According to HSE06//r2SCAN+rVV10, a rearranged, initially bare monoclinic HfO2(001) surface at an adsorbed HF coverage of 17.1 nm⁻² (surface area of 1.05 nm² per cell) (remark: a rebuilt layer, which a real surface needn't reach) has a highest occupied level of the slab's upper half (relative to vacuum) of -7.92 eV and a lowest unoccupied level of the slab's upper half (relative to vacuum) of -1.71 eV.